* K2Se5 (Cmcm): HSE calculated VBM–CBM gap 1.1 eV
* tetragonal AlTcGe (P4/nmm): r²SCAN calculated VBM–CBM gap 0.6 eV
* Na4Zn3V3O12Cl (P-43n): DD-r2SCANH with spin-orbit coupling calculated VBM–CBM gap 7.2 eV
* Li2In4Se4S (P-3m1): HSE calculated VBM–CBM gap 0.7 eV
* rhombohedral Rh3AlCo2Se2S6 (R-3m): r2SCAN+rVV10 calculated VBM–CBM gap 0.4 eV
* monoclinic NaGeTe2 (P2/c): HSE calculated VBM–CBM gap 1.5 eV
* rhombohedral TlSbSe2 (R-3m): r2SCAN+rVV10 calculated VBM–CBM gap 0.0 eV [measured: TlSbSe2 (monoclinic, P21): band gap 0.82 eV (single crystal)]
* Ag2Au2SiSe4 (C2): HSE calculated VBM–CBM gap 0.9 eV